DFT results

Crystal, Space group, System, Theory, Area fraction of {110} facets in the Wulff shape [%]
tetragonal ZnMgTe₂, P-4m2, face: (1 1 0), r2SCAN+rVV10, 0.0